DFT-HSE06 gives In$_2$MgN$_4$Si (I$\bar{4}$2m) a CBM effective mass of 0.23 m_0.
DFT-r2SCAN predicts that InRu$_2$Ta (Fm$\bar{3}$m) (applied [110]–[001] shear of +4.5%) has an average nearest-neighbor distance of 2.678 Å, a minimum first-shell coordination distance d$_{min}$ of Ru of 2.673 Å and a d$_{max}$ from Ru to its first coordination shell of 2.809 Å.
N12 gives C$_5$Ge$_4$Si$_7$ (Pm) a DOS within ~0.4 eV of E$_F$ of 0.246 states/eV per atom.
PET-OMAD-S (machine-learned potential) predicts that Mg4La2PtAg (Amm2) has a ΔH$_f$ of -0.43 eV atom⁻¹.
DFT-HSE06 predicts that Al$_2$Au$_2$Li$_2$Sr (R$\bar{3}$m) has a volume of 21.3 Å3/atom.
DFT-r2SCAN gives Ga$_5$Mn$_2$ (P4/mbm) ((001) biaxial strain, ε = -3%) (remark: doubtful) a strain-induced change in total energy of 21.05 meV atom⁻¹.
PBEsol+D3(BJ) predicts that CIN (Pmmn) (at a pressure of 1.5 GPa) has a theoretical band-gap energy of 3.01 eV.
MACE-MPA-0 (machine-learned potential) gives Al$_8$CoCu$_3$ (C222) a ΔH$_f$ of -0.24 eV atom⁻¹.
PET-OMat-S (machine-learned potential) gives Lu$_5$Ni$_2$Ru$_4$Y (I4/mmm) a volume of 18.5 Å3/atom.
DFT-HSE06 predicts that CaHfN$_2$ (Imma) (C2/m atomic arrangement) (remark: doubtful: it includes the strain energy of another functional's geometry) has a configurational energy (R$\bar{3}$m ordering taken as zero) of 184.9 meV atom⁻¹.
DFT-HSE06 gives Ag$_2$Au$_2$Cu (I4mm) (lattice parameters set to Ag$_2$CuIn$_2$ values) a DOS within ~0.2 eV of E$_F$ of 0.265 states/eV per atom.
AM05 predicts that Na$_2$Se$_4$SiZn (I$\bar{4}$) (at a pressure of 2 GPa) has a CBM effective mass of 0.22 m_0.
r2SCAN+D3(BJ) predicts that BrNiTe (C2/m) has a mass density of 6.509 g/cm³, an average nearest-neighbor distance of 2.531 Å, a lattice parameter a of 12.94 Å, a b of 3.596 Å, a cell parameter along the c axis of 6.559 Å and a β (conventional cell) of 117.2 degrees.
DFT-HSE06 gives Al$_2$Co$_3$NiPt$_4$ (Amm2) (remark: doubtful: it includes the strain energy of another functional's geometry) a ΔH$_f$ of -0.69 eV atom⁻¹.
PET-OMAD-S (machine-learned potential) gives AsCdP (R3m) an elastic stiffness c11 of 77.23 GPa, an elastic stiffness c12 of 50.76 GPa, an elastic stiffness c13 of 34.83 GPa, an elastic stiffness c33 of 24.76 GPa and an elastic stiffness c44 of 1.86 GPa.
HSEsol gives zirconium dioxide (P4$_2$/nmc) (applied [001]–[110] shear of +1.5%) a theoretical band-gap energy of 5.66 eV. Experimentally, unstrained ZrO2 (tetragonal, P42/nmc) has a band gap of 5.8 eV.
DFT (LDA) predicts that Cu$_5$NiRh$_4$ (P3m1) has a magnetic moment per atom of 0.09 μB per atom.
DFT-r2SCAN gives Fe$_3$GeMn$_2$ (P6$_3$/mmc) a shear sound speed (polycrystalline) of 3.231 km s⁻¹ and a Debye temperature (elastic) of 450.8 K.
optPBE-vdW gives Sc$_3$Zn (Pm$\bar{3}$m) a lowest optical phonon frequency at Γ (imaginary shown as negative) of 127.6 cm-1.
WC gives MnPt$_2$Ti (P4/mmm) a magnetic moment per atom of 0.66 μB per atom.
DFT-HSE06 gives Sr2Pd3AuBi4 (P-4m2) a theoretical band-gap energy of 0.00 eV.
DFT-PBEsol predicts that Rh8Cu (I4/mmm) has a mass density of 12.25 g/cm³, an average nearest-neighbor distance of 2.649 Å, a lattice parameter a of 7.984 Å, a cell parameter along the c axis of 3.771 Å and an average distance from the Cu site to its 12 nearest neighbors of 2.670 Å.
DFT-r2SCAN predicts that AlLa$_2$MnO$_6$ (R$\bar{3}$) has a theoretical band-gap energy of 0.00 eV.
DFT-PBEsol gives BaCaFeO$_6$Sr (F$\bar{4}$3m) a DOS within ~0.2 eV of E$_F$ of 0.384 states/eV per atom, a spin polarisation in the vicinity of the Fermi level of -90.29 %, a shear modulus (VRH average) of 50.62 GPa, an isotropic Young's modulus in the Voigt–Reuss–Hill (VRH) scheme of 133.6 GPa, an elastic stiffness c11 of 245.1 GPa and an elastic stiffness c12 of 62.30 GPa.